First-principles data

1. amorphous ZrF4, reaction Zr* + 4 F* + 2 C2H6(g) → Zr vacancy + ZrF2(C2H5)2(g) + 2 HF(g) at a top Zr atom (originally bonded to 6 F), 1.39 nm² cell: ωB97M-V//r²SCAN+rVV10 (remark: r2SCAN+rVV10 missed its lab check on which materials etch; one site of one small amorphous model) overall reaction energy per atom removed 7.90 eV
2. gas-phase abstraction reaction of WOF4 with SiH3 to give WOF3 and SiH3F: PBE0-D3(BJ)//ωB97X-D3(BJ) (remark: the same calculation in ωB97M-V missed its lab check on transition metals' reaction enthalpies; strong spin-orbit coupling is left out) reaction enthalpy at 298 K -78.1 kJ/mol
3. fluorine-terminated (0001) surface of α-quartz SiO2 (9.7 F atoms per nm²), etch step (*O)2SiF2 + HF(g) + H2O(g) → (*O)SiF3 + *OH + H2O(g) (HF breaking the Si-O back bond, with H2O as the proton's relay), 1.44 nm² surface cell: rev-vdW-DF2//r²SCAN+rVV10 (remark: not checked against measurements; a better way to the gas may need less; a state may be no true minimum) desorption energy of the gaseous product 0.57 eV
4. molybdenum (Mo) (space group Im-3m), unsupported (111) film with a thickness of 1.18 nm, made, slab of 13 atomic layers, ordered Cl adlayer (5.8 atoms/nm²) on the top surface, 300 K, transport along [10-1]: r²SCAN (remark: not checked against measurements) ballistic conductance per width (Fermi level shifted by -0.2 eV) 6.53 G₀/nm, ballistic conductance per width (Fermi level shifted by -0.1 eV) 6.09 G₀/nm, ballistic conductance per width (Fermi level shifted by +0.1 eV) 6.65 G₀/nm, ballistic conductance per width (Fermi level shifted by +0.2 eV) 5.16 G₀/nm
5. amorphous In-Zn oxide (In:Zn = 2:1), O atom (bonded to 3 In and 1 Zn; 2.84 Å from the defect) at two interstitial H from a split H2 (charge 0; as one H on metal and a hydroxyl; the metals nearest to either H are Zn at 1.6 Å, Zn at 1.7 Å, In at 2.6 Å, Zn at 2.6 Å and In at 2.6 Å): r²SCAN (remark: not checked against measurements; a learned potential made the glass; with the core hole its sign may differ) initial-state O 1s binding-energy shift (relative to its element's mean in the defect-free film) 0.63 eV, initial-state O 1s binding-energy shift (relative to the same atom without the defect) -0.13 eV
6. AlN(10-10), with one NH2 on each top Al and one H on each top N, reaction N-H* + SiH2(NEt2)2 → N-SiH2(NEt2)* + HNEt2 (first ligand exchange), 0.93 nm² cell: r²SCAN+rVV10 (remark: not checked against measurements) adsorption energy before reaction (negative if bound) -0.79 eV, reaction energy (from the separated reactants to the separated products) -0.29 eV, reaction energy (from the separated reactants to the separated products, at the best site found) -0.51 eV, reaction energy (from the separated reactants to the adsorbed products, before desorption) -0.83 eV, desorption energy of the gaseous product 0.54 eV
7. Ti-doped m-Hf0.25Zr0.75O2 (P21/c), 6.25 cat% Ti, σ = 0, single SQS configuration, Zr23Hf7Ti2O64: HSE06 on r²SCAN+rVV10 geometries (remark: not checked against measurements) energy relative to the polar Pca21 phase -66.3 meV per formula unit
8. anatase titanium(IV) oxide (space group I41/amd), vacancy on the Ti sublattice, spin magnetic moments of 1 and 0 μB in charge states -1 and -2, respectively, metastable in charge state -2: HSE06 (remark: one charge is never the lowest (negative U); such barriers missed their lab check, and real ones can be far lower) classical capture barrier from the configuration-coordinate curves (electron capture at charge -1) 0.01 eV, Marcus capture barrier (electron capture at charge -1) 0.01 eV